Computed values

Task: estimate the DFT (PBE) result for the (11-20) facet of InGaAsSb (R3m) (8.8 Å thick film).
Answer: ionization energy 4.75 eV

Task: estimate the DFT (r2SCAN) result for a neutral Ge-on-C antisite defect in Ge3C (R3m) (28 atoms/cell).
Answer: mean outward shift of the defect site's first shell of neighbours 0.306 Å and largest shift of a host atom 0.359 Å

Task: estimate the DFT (PBE) result for N substituting for O (next to 2 Nb and 1 Ta) in TaNbO5 (Pmn21) (1 in 20).
Answer: lattice constant a 3.876 Å, lattice constant b 3.938 Å, lattice constant c 13.10 Å, mean distance from the doped site to its 3 nearest neighbours 2.096 Å and change in volume per atom 0.424 %

Q: What does DFT (PBEsol) give for the (11-20) facet of PbSnSSe (R3m) (6.3 Å thick film)?
A: The ionization energy is 4.28 eV.

Task: estimate the PBE+D3(BJ) result for Bi4AsTe4Br (C2/m).
Answer: calculated band gap 0.00 eV

Task: estimate the DFT (PBEsol) result for TiW (Cmmm).
Answer: formation energy -0.03 eV/atom

Q: What does PET-OMAD-S (machine-learned potential) give for the (001) surface of MoSi2-type Au2Al (I4/mmm) (8.7 Å film)?
A: The surface energy is 1.41 J/m2.

Q: What does WC give for the (10-10) facet of AuCuSn2 (P-3m1) (3.7 Å thick film)?
A: The density of states within about 0.2 eV of the Fermi level is 0.567 states/eV per atom.

Q: What does DFT (PBE) give for a neutral vacancy on the Mg sublattice in MgMnS2 (Pm) (32 atoms/cell) (remark: doubtful: the moment doesn't fit the electron count, so bands are partly filled on this k-mesh)?
A: The calculated widest gap near the Fermi level is 0.308 eV and the calculated gap between filled and empty levels is 0.000 eV.

Q: What does DFT (r2SCAN) give for Ge at the In position (site 2 of 2) in In3Al2GaAs3Sb3 (Cm) (16.7% Ge-doped)?
A: The lattice constant a is 7.461 Å, the lattice constant b is 12.91 Å, the lattice constant c is 7.529 Å, the mean distance from the doped site to its 4 nearest neighbours is 2.603 Å and the change in volume per atom is -1.008 %.

Task: estimate the r2SCAN+SOC result for a neutral C interstitial in Sn4C3Ge (R3m) (32-atom cell).
Answer: density of states within about 0.4 eV of the Fermi level 0.144 states/eV per atom

Q: What does DFT (PBEsol) give for Sc6MgCdC2 (Fm-3m) (remark: doubtful)?
A: The density of states within about 0.4 eV of the Fermi level is 0.972 states/eV per atom.

Task: estimate the DFT (PBEsol) result for Bi substituting for S (site 2 of 5) in CdHg5S5Se (P3m1) (20% Bi).
Answer: lattice constant a 4.187 Å, lattice constant c 21.72 Å, mean distance from the doped site to its 4 nearest neighbours 2.894 Å and change in volume per atom 5.754 %

Q: What does DFT (PBE) give for the (11-20) facet of ScCdInO4 (R3m) (8.7 Å thick film)?
A: The electron affinity is 4.05 eV.

Q: What does DFT (r2SCAN) give for ZrTiN2 (R-3m)?
A: The volume is 10.8 Å³/atom.

Experimentally, Te (P3121) has an ionisation energy of 4.9 eV (sum of gap and electron affinity).
Task: estimate the MS2 result for the (0001) facet of trigonal Te (P3121) (11.9 Å thick film).
Answer: ionization energy 5.45 eV

Q: What does DFT (r2SCAN) give for Al6AsP2Sb3 (P31m)?
A: The hole mass (harmonic mean over directions) is 0.278 m_e, the shear modulus (Hill average) is 38.26 GPa, the Young's modulus (Hill average) is 96.33 GPa, the highest zone-centre vibration of the computed cell is 409.9 cm⁻¹ and the energy of mixing from Al2AsSb and Al2PSb in the P3m1 structure is -0.967 meV/atom.

Experimentally, Cs2ScAgCl6 (Fm-3m) has a = 10.452 Å (elpasolite (cubic K2NaAlF6 type), powder X-ray diffraction).
Q: What does DFT (PBEsol) give for Cs2ScAgCl6 (Fm-3m)?
A: The lattice constant a is 10.32 Å.

Q: What does WC give for Zr (Fm-3m)?
A: The density of states within about 0.2 eV of the Fermi level is 1.531 states/eV per atom and the mean Fermi velocity is 4.763 10⁵ m/s.

Q: What does PET-OMat-S (machine-learned potential) give for Mg4Sn2SiGeN8 (P1)?
A: The transverse speed of sound in a polycrystal is 4.109 km/s and the elastic Debye temperature is 580.7 K.

Q: What does DFT (PBE) give for the (110) surface of HfZrC2 (P4/mmm) (9.3 Å film)?
A: The work function is 4.02 eV.

Q: What does hybrid DFT (HSE06) give for the (010) surface of Al3InN4 (Cm) (6.4 Å film)?
A: The ionization energy is 6.27 eV.

Task: estimate the DFT-LDA result for the (010) surface of GaAl2P3 (Imm2) (17.5 Å film).
Answer: ionization energy 5.70 eV

Q: What does DFT (PBE) give for a neutral As-on-Sb antisite defect (site 1 of 3) in Ga4AsSb3 (P3m1) (32 atoms/cell)?
A: The density of states within about 0.4 eV of the Fermi level is 0.057 states/eV per atom.